BH on F/Ir(211) at an F precoverage of 14.6 atoms/nm² (lateral cell area: 1.09 nm²) was studied in rev-vdW-DF2 (remark: the layer rearranges into a higher form than its reference, and a lower one may exist; the layer has a lower arrangement that the search missed), where its shortest bond from adsorbate B to surface Ir equals 2.10 Å and its B-H bond length within the adsorbate equals 1.19 Å.

polar orthorhombic (Pca21) ZrO2 with La on 6.25% of the cation sites and W on 3.12% of the cation sites (stress-free, one quasi-random Zr29La2WO64 cell) was studied in HSE (remark: not checked against measurements), where its Hill bulk modulus equals 174 GPa and its Hill shear modulus equals 90 GPa.